We ran DD-RSH-CAM on Si_Al in zinc blende aluminium antimonide and found that its nearest-neighbour Si–Sb distance, charge state -1 is 2.64 Å and its Si off-site displacement, q = -1 is 1.72 Å.